Calculated properties

* YRhAu₂ (I-4m2, tetragonal), (100)-oriented surface, slab thickness = 12.5 Å: DFT (r2SCAN) specific surface energy 1.41 J/m^2
* Pd₄Ag (Immm, orthorhombic), (001)-oriented surface, slab thickness = 20.8 Å: DFT (PBEsol) specific surface energy 2.01 J/m^2
* Ti₄NiBi₂ (I4/mcm, tetragonal), (101)-oriented surface, slab thickness = 10.8 Å: PET-OMat-S (machine-learned potential) specific surface energy 1.42 J/m^2
* Sr2Ca2Bi2S (I4/mmm), (100) surface, 12.9 Å film: HSE12 (remark: doubtful: it includes the strain energy of another functional's geometry) specific surface energy 0.61 J/m^2
* MoRhP (Pnma, orthorhombic), (010)-oriented surface, slab thickness = 7.8 Å: HISS (remark: doubtful: it includes the strain energy of another functional's geometry) specific surface energy 2.94 J/m^2
* CoNiSi (Pnma, orthorhombic), (001)-oriented surface, slab thickness = 7.0 Å: hybrid DFT (HSE06) (remark: doubtful: it includes the strain energy of another functional's geometry) specific surface energy 2.19 J/m^2
* Y₂IrNi (Amm2, orthorhombic), (010)-oriented surface, slab thickness = 3.9 Å: DFT (r2SCAN) specific surface energy 1.33 J/m^2
* SrCu4Ga4 (I4/m), (101) surface, 7.9 Å film: DFT (r2SCAN) specific surface energy 1.06 J/m^2
* TaNiGe (Pnma), (001) surface, 7.1 Å film: MACE-MPA-0 (machine-learned potential) specific surface energy 2.24 J/m^2
* Sc₃SnO (P4/mbm, tetragonal), (100)-oriented surface, slab thickness = 6.2 Å: SevenNet-l3i5 (machine-learned potential) (remark: doubtful) specific surface energy 1.24 J/m^2
* SrY₂F₈ (C2, monoclinic), (001)-oriented surface, slab thickness = 10.3 Å: DFT-LDA (remark: doubtful: it includes the strain energy of another functional's geometry) specific surface energy 0.74 J/m^2
* Ba₂Pt₂In (C2/c, monoclinic), (100)-oriented surface, slab thickness = 10.1 Å: HISS (remark: doubtful: it includes the strain energy of another functional's geometry) specific surface energy 0.57 J/m^2
* ordered PbSe₀.₄Te₀.₆ (Immm, orthorhombic), (100)-oriented surface, slab thickness = 6.7 Å: DFT-LDA (remark: doubtful: it includes the strain energy of another functional's geometry) specific surface energy 0.54 J/m^2
* Pb₄SnTe₅ (I4/mmm, tetragonal), (100)-oriented surface, slab thickness = 4.5 Å: DFT-LDA (remark: doubtful: it includes the strain energy of another functional's geometry) specific surface energy 0.31 J/m^2
* Ba2HgAsSb (P21/m), (010) surface, 14.1 Å film: vdW-DF3-opt1 (remark: doubtful: it includes the strain energy of another functional's geometry) specific surface energy 0.67 J/m^2
* Sc₃Zn₂In (P4/mmm, tetragonal), (110)-oriented surface, slab thickness = 11.7 Å: hybrid DFT (HSE06) (remark: doubtful: it includes the strain energy of another functional's geometry) specific surface energy 1.33 J/m^2